{"formula": "Ta4TiNbFe2", "sg": "P4/mmm", "xc": "PBEsol", "magnetic moment per atom [Bohr magnetons per atom]": 0.08}
{"formula": "orthorhombic Ti₂Cu₃Ni", "sg": "#65", "case": "keeping the Ti₂Cu₃Al lattice", "xc": "BLYP", "magnetic moment per atom [Bohr magnetons per atom]": 0.26}
{"formula": "MgFe2Pd9", "sg": "I4/mmm", "case": "I4/mmm order with 67% unlike pairs", "xc": "N12", "magnetic moment per atom [Bohr magnetons per atom]": 0.67}
{"formula": "alpha-MnSO₄", "xc": "SCAN", "magnetic moment per atom [Bohr magnetons per atom]": 0.83}